crystal, space group, functional, remark, result
CuZr4N2, Cmcm, r2SCAN, "metallic, and in good metals electrons carry most of the heat", ratio of bulk to shear moduli (K/G) 1.74; longitudinal sound velocity 6.70 km/s; S-wave velocity V_S 3.83 km/s; Debye-averaged speed of sound 4.25 km/s; T_Debye 510 K; minimum lattice thermal conductivity κ_min 1.3 W m-1 K-1
Mg2SbH, P2_1/m, r2SCAN, -, H quadrupolar coupling magnitude 0.059 MHz; highest-frequency H NQR line 0.047 MHz
AuAgBa2, Amm2, r2SCAN, -, "bare intraband plasma frequency ħω_p 3.79 eV; minimum principal-axis bare plasma energy ħω_p,min 3.06 eV; lowest plasmon energy ħω_pl 7.27 eV; plasmonic quality factor −ε_1/ε_2 at 633 nm 0.46; solar absorptance α_s (opaque) 45 %; VLT (10 nm film) 49 %"
TlBF5, P-1, r2SCAN, -, DOS effective mass m_d* of the conduction band 6.4 m_0; effective density of states in the conduction band at 300 K 4.1e+20 cm⁻³; splitting between the lowest and second-lowest conduction bands 3.73 eV; effective hole mass 3.0 m_0; m_h* (DOS) 4.8 m_0; effective DOS N_v (T = 300 K) 2.6e+20 cm⁻³
Li2PaTe3, C2/m, r²SCAN+rVV10, -, "computed smallest direct band-gap energy E_g,dir 0.76 eV; computed energy gap including spin-orbit interaction 0.59 eV"
PaLaSe4, P4/mmm, HSE06, -, computed energy gap 0.79 eV
MoZrO4, I4_1/amd, r²SCAN+U, -, ⟨V_Bader⟩(Zr) 9.6 Å3; ⟨V_Bader⟩(Mo) 10.5 Å3; ⟨V_Bader⟩(O) 10.8 Å3
Cu2CaCs3F9, P-3m1, r2SCAN, -, volume per atom 15.8 Å³/atom
Sc3TaNb2C6, C2/m, r2SCAN, -, real relative permittivity (n² − k²) at 633 nm 3.4; ε_2 at 633 nm 16
CaV2O(PO4)2, Pnma, HSE06, -, computed energy gap 2.43 eV
Mn4O9P2, P2_1/c, r²SCAN+U, -, effective mass of electrons 0.50 m_0
Mn2Ta3Ti, P4/mmm, r2SCAN, -, real relative permittivity (n² − k²) at 633 nm 3.5; ε_2 at 633 nm 31
Ru3Sr2O8, C2/m, r2SCAN, -, bulk modulus K 127 GPa
Ag2BaSe2, I4/mmm, r²SCAN+rVV10, -, EFG tensor eigenvalue V_zz for Ag -1.14 ×10²¹ V/m²; EFG asymmetry parameter η at the Ag site 0.00; EFG tensor eigenvalue V_zz for Ba 0.83 ×10²¹ V/m²; EFG asymmetry parameter η at the Ba site 0.00; Ba quadrupolar coupling magnitude 4.72 MHz; highest-frequency Ba NQR line 2.36 MHz
double perovskite MoZnBa2O6, -, r2SCAN, -, computed energy gap 2.58 eV
La8ScIn2, Immm, r2SCAN, -, n(In 5s) per atom summed over filled states 1.2; barycentre of the filled part of the In 5s band referenced to the Fermi energy -5.43 eV; n(In 5p) per atom summed over filled states 2.1; barycentre of the filled part of the In 5p band referenced to the Fermi energy -1.45 eV